Crystal; Space group; System; Method; Calculated energy band gap [eV]
Ni2GeSe4; Fd-3m; -; PBEsol+DMFT; 0.00
Sc3GaAl4N8; Cm; biaxially strained by +1% in the (010) plane; MS-B86bl; 3.32